Simulation summary

When ZrSnS3Se (space group C2/m) is calculated with HSE06, the formation energy is -1.0 eV per atom.
When CaMgYWO6 (space group Cm) is calculated with PBEsol, the formation energy is -2.7 eV per atom.
When RhAl$_{3}$S$_{6}$ (space group R$\bar{3}$, rhombohedral) is calculated with r²SCAN, the static dielectric constant is 16.
We ran EAM (force field) on Mo$_{4}$Pt$_{3}$Cu (space group Cmm2, orthorhombic) and found that its lowest optical phonon at the zone centre (negative if imaginary) is 34.48 cm⁻¹.
We ran PBEsol on WMoSn (space group I4/mmm, tetragonal) (-0.5% biaxial strain in the (001) plane) and found that its density of states within about 0.2 eV of the Fermi level is 0.338 states/eV per atom, its energy relative to the unstrained cell is 0.919 meV/atom and its mean in-plane stress, positive in tension is -1.636 GPa.
We ran LDA on HfTaC$_{2}$ (space group R$\bar{3}$m, rhombohedral) and found that its volume is 11 Å³ per atom.
We ran r2SCAN+D3(BJ) on AlB$_{5}$Sb$_{5}$As (space group Pm, monoclinic) (remark: doubtful: it includes the strain energy of another functional's geometry) and found that its formation energy is 0.2 eV per atom.
When W3TiC4 (space group Pmm2) is calculated with PET-OMat-S (machine-learned potential), the volume is 11 Å³ per atom.
When Ir3WO8 (space group Immm) is calculated with HSE12 (remark: doubtful), the calculated band gap is 0.4 eV.
We ran vdW-DF3-opt2 on L12 tantalum trialuminide (remark: without LO-TO splitting) and found that its highest zone-center phonon frequency is 331 cm⁻¹.
When KLaO$_{2}$ (space group R3m, rhombohedral) is calculated with PBEsol, the elastic constant C11 is 158.9 GPa, the elastic constant C12 is 55.75 GPa, the elastic constant C13 is 18.59 GPa, the elastic constant C33 is 109.1 GPa and the elastic constant C44 is -2.58 GPa.
When TiAg (space group Pm-3m) is calculated with optB86b-vdW, the calculated band gap is 0.0 eV.
We ran WC on Be2Cd2Se3S (space group Cm) and found that its hole mass (harmonic mean over directions) is 0.336 m_e.
We ran r²SCAN on Lu$_{3}$ScB$_{8}$ (space group P6/mmm, hexagonal) and found that its density of states within about 0.4 eV of the Fermi level is 0.262 states/eV per atom and its energy of mixing from ScB2 and LuB2 in the P6/mmm structure is 5.705 meV/atom.
When Zr6In3C2As (space group Cm) is calculated with HSE06, the formation energy is -0.8 eV per atom.
When Pt2Mo-type VNi$_{2}$ (space group Immm, orthorhombic) (+3% uniaxial strain along [001], other dimensions held) is calculated with LDA (VWN), the density of states within about 0.2 eV of the Fermi level is 0.874 states/eV per atom and the mean Fermi velocity is 3.412 10⁵ m/s.